{"compound": "Ba₂Zn₂SnSi", "space_group": "P6̄m2, #187", "method": "r2SCAN", "Ba 5d PDOS at E_F (states/eV/Ba atom)": 0.36, "Zn 3d PDOS at E_F (states/eV/Zn atom)": 0.004, "Sn 5s PDOS at E_F (states/eV/Sn atom)": 0.004, "Sn 5p PDOS at E_F (states/eV/Sn atom)": 0.29, "Si 3p PDOS at E_F (states/eV/Si atom)": 0.058}
{"compound": "Cu₃S₂F₂", "space_group": "P2₁/c, #14", "method": "r2SCAN", "Cu 3d PDOS at E_F (states/eV/Cu atom)": 0.16, "S 3p PDOS at E_F (states/eV/S atom)": 0.27, "F 2p PDOS at E_F (states/eV/F atom)": 0.041}
{"compound": "Y₄IrPd₃", "space_group": "Pmm2, #25", "method": "r2SCAN", "Y 4d PDOS at E_F (states/eV/Y atom)": 0.84, "Pd 4d PDOS at E_F (states/eV/Pd atom)": 0.11, "Ir 5d PDOS at E_F (states/eV/Ir atom)": 0.30}
{"compound": "Ba₂CoZn₄", "space_group": "I4/mmm, #139", "method": "r2SCAN", "Ba 5d PDOS at E_F (states/eV/Ba atom)": 0.72, "Co 3d PDOS at E_F (states/eV/Co atom)": 0.23, "Zn 3d PDOS at E_F (states/eV/Zn atom)": 0.004}
{"compound": "TaIr₅Al₄", "space_group": "P4/mmm, #123", "method": "r2SCAN", "Ta 5d PDOS at E_F (states/eV/Ta atom)": 0.61, "Ir 5d PDOS at E_F (states/eV/Ir atom)": 0.14, "Al 3p PDOS at E_F (states/eV/Al atom)": 0.051}
{"compound": "ordered Sr₀.₅Ca₀.₅La₇", "space_group": "P4/mmm, #123", "method": "r2SCAN", "Sr 4d PDOS at E_F (states/eV/Sr atom)": 0.45, "Ca 3d PDOS at E_F (states/eV/Ca atom)": 0.38, "La 5d PDOS at E_F (states/eV/La atom)": 0.76, "La 4f PDOS at E_F (states/eV/La atom)": 0.082}
{"compound": "BaGd2Mn2O7", "space_group": "P42/mnm", "method": "r2SCAN+U", "Ba 5d PDOS at E_F (states/eV/Ba atom)": 0.003, "Gd 5d PDOS at E_F (states/eV/Gd atom)": 0.008, "Gd 4f PDOS at E_F (states/eV/Gd atom)": 0.003, "Mn 3d PDOS at E_F (states/eV/Mn atom)": 0.25, "O 2p PDOS at E_F (states/eV/O atom)": 0.068}
{"compound": "Sr2Zn4Ge3Si", "space_group": "P-4m2", "method": "r2SCAN", "Sr 4d PDOS at E_F (states/eV/Sr atom)": 0.14, "Zn 3d PDOS at E_F (states/eV/Zn atom)": 0.012, "Ge 4s PDOS at E_F (states/eV/Ge atom)": 0.024, "Ge 4p PDOS at E_F (states/eV/Ge atom)": 0.34, "Si 3p PDOS at E_F (states/eV/Si atom)": 0.31}
{"compound": "La₃Co₂Ge₃", "space_group": "Cmcm, #63", "method": "r2SCAN", "La 5d PDOS at E_F (states/eV/La atom)": 0.45, "La 4f PDOS at E_F (states/eV/La atom)": 0.059, "Co 3d PDOS at E_F (states/eV/Co atom)": 0.50, "Ge 4s PDOS at E_F (states/eV/Ge atom)": 0.012, "Ge 4p PDOS at E_F (states/eV/Ge atom)": 0.19}
{"compound": "ZrTi2TaN4", "space_group": "P2/m", "method": "r2SCAN", "Zr 4d PDOS at E_F (states/eV/Zr atom)": 0.39, "Ti 3d PDOS at E_F (states/eV/Ti atom)": 0.86, "Ta 5d PDOS at E_F (states/eV/Ta atom)": 0.60, "N 2p PDOS at E_F (states/eV/N atom)": 0.12}
{"compound": "Sr2Pd4Zn3Ga", "space_group": "P-4m2", "method": "r2SCAN", "Sr 4d PDOS at E_F (states/eV/Sr atom)": 0.47, "Pd 4d PDOS at E_F (states/eV/Pd atom)": 0.17, "Zn 3d PDOS at E_F (states/eV/Zn atom)": 0.007, "Ga 4s PDOS at E_F (states/eV/Ga atom)": 0.061, "Ga 4p PDOS at E_F (states/eV/Ga atom)": 0.82}
{"compound": "Bi3Te2Se", "space_group": "P-3m1", "method": "r2SCAN+rVV10", "Bi 6s PDOS at E_F (states/eV/Bi atom)": 0.002, "Bi 6p PDOS at E_F (states/eV/Bi atom)": 0.041, "Te 5s PDOS at E_F (states/eV/Te atom)": 0.007, "Te 5p PDOS at E_F (states/eV/Te atom)": 0.007, "Se 4p PDOS at E_F (states/eV/Se atom)": 0.005}
{"compound": "Hf₂Ni₉Ga", "space_group": "P4/mmm, #123", "method": "r2SCAN", "Hf 5d PDOS at E_F (states/eV/Hf atom)": 0.088, "Ni 3d PDOS at E_F (states/eV/Ni atom)": 0.45, "Ga 4s PDOS at E_F (states/eV/Ga atom)": 0.018, "Ga 4p PDOS at E_F (states/eV/Ga atom)": 0.073}
{"compound": "AlRhO₂", "space_group": "P6₃/mmc, #194", "method": "r2SCAN", "Al 3p PDOS at E_F (states/eV/Al atom)": 0.007, "Rh 4d PDOS at E_F (states/eV/Rh atom)": 1.59, "O 2p PDOS at E_F (states/eV/O atom)": 0.082}
{"compound": "TiZn", "space_group": "Pmma, #51", "method": "r2SCAN", "Ti 3d PDOS at E_F (states/eV/Ti atom)": 0.89, "Zn 3d PDOS at E_F (states/eV/Zn atom)": 0.017}
{"compound": "Hf₂FeCo", "space_group": "P4/mmm, #123", "method": "r2SCAN", "Hf 5d PDOS at E_F (states/eV/Hf atom)": 0.33, "Fe 3d PDOS at E_F (states/eV/Fe atom)": 0.43, "Co 3d PDOS at E_F (states/eV/Co atom)": 0.19}